DFT results

r2SCAN run on Ba5Cl2F8 (R3m) finished: net spin moment = 0.0 μ_B/atom
HSE06 run on delafossite LaCuO2 (R-3m) finished: theoretical lowest direct bandgap = 3.94 eV
HSE06 defect energies in mass action run on WS2:Nb ([Nb] = 10^20.7 cm⁻³, growth temperature 800 °C, anion share 0.8) (remark: an upper limit) finished: log10 of the compensating charge concentration in cm⁻³ = 12
r2SCAN+rVV10 run on ThClF3 (Pnma) finished: theoretical lowest direct bandgap = 4.82 eV
r2SCAN run on ScRhSi (Pnma) finished: volumetric mass density = 6.12 g/cm^3, energy relative to competing phases = -78 meV per atom, E_coh per atom = 5.88 eV/atom, N(E_F) = 0.35 per eV per atom
DD-RSH-CAM with spin-orbit coupling run on calcium tin nitride CaSnN2 (R-3m) finished: theoretical bandgap difference (lowest direct − fundamental, DD-RSH-CAM) = 0.09 eV
r2SCAN, with faces that PET-OMat relaxed and DFT didn't run on CdBaOS (P63mc) finished: formation energy of a 5 nm nanoparticle (slabs relaxed with an MLIP only) = -1.799 eV/atom
r2SCAN+rVV10 run on PbGeS2 (P-1) finished: average volume per atom = 24 Å³ per atom
r2SCAN run on Yb2Th3 intermetallic (P-3m1) finished: volumetric mass density = 10.61 g/cm^3, energy relative to competing phases = 38 meV per atom, E_coh per atom = 4.35 eV/atom, N(E_F) = 1.57 per eV per atom
r2SCAN run on silver cobalt oxide Ag2CoO2 (P-3m1) finished: net spin moment = 0.0 μ_B/atom
PBE run on nickeline (NiAs) (P63/mmc) finished: ΔE_f = -0.3 eV/atom; vs experiment: formation enthalpy = -73.291 kJ/mol, or -0.37981 eV/atom (single crystal, 298.15 K)
r2SCAN+rVV10 run on Y3AsO6 (P-1) finished: volumetric mass density = 4.81 g/cm^3, E_coh per atom = 6.54 eV/atom
r2SCAN run on AlB2-type vanadium diboride (P6/mmm) finished: volumetric mass density = 5.18 g/cm^3, energy relative to competing phases = -61 meV per atom, E_coh per atom = 6.46 eV/atom, N(E_F) = 0.39 per eV per atom; vs experiment: density = 5070 kg/m³, or 5.07 g/cm³, cohesive energy = 6.43 eV per atom (hexagonal, atomization energy from thermochemical data at 298 K)
r2SCAN run on Hf2Th2GeSb (I4mm) finished: net spin moment = 0.0 μ_B/atom
VASP (PBEsol with hybrid band edges) run on CdTe:As ([As] = 10^17.75 cm⁻³, growth temperature 1000 °C, anion share 0.2) finished: log10 of the free hole concentration p in cm⁻³ = 17.34, acceptor transition level relative to the VBM = 0.0729 eV, supersaturation of the dopant = -0.679 eV
r2SCAN+rVV10 run on sodium lithium platinum antimonide NaLiPtSb (F-43m) finished: ΔE_f = -0.5 eV/atom